{"compound": "tetragonal MgAl2GeN4", "space_group": "#121", "system": "element: Mg", "method": "DFT (PBEsol)", "mean absolute shielding of magnesium-25 [ppm]": 452.3, "spread of ²⁵Mg's shielding between its sites [ppm]": 0}